[r2SCAN+U, by a search for non-collinear orders] lithium molybdenum oxide (LiMoO2) (R-3m): net magnetisation with non-collinear spins allowed = 0.00 μB per formula unit
[DFT-r2SCAN] intermetallic Ni2Pd3Cu (C2/m): rigidity modulus = 61 GPa, modulus of elasticity in tension = 164 GPa
[DFT-r2SCAN] Ba2SnGeO6 (P212121): V/N = 16 Å³ per atom
[r2SCANh] AgSbTeO6 (Imma): V/N = 15 Å³ per atom
[DFT-r2SCAN] Mg3VCoNi (F-43m), (110) surface: WF = 3.1 eV
[AFQMC on the volume (with the RPA's size correction)] CaPbBi2O8 (P2): volume from auxiliary-field quantum Monte Carlo = 13.36 Å³ per atom, AFQMC volume correction = -2.9 %, AFQMC bulk modulus = 104 GPa
[DFT-r2SCAN] rhodium zirconium oxide (Rh2ZrO5) (P-1): calculated band gap = 1.2 eV
[DFT-r2SCAN] cobalt boride (CoB) (Pnma): compression modulus = 327 GPa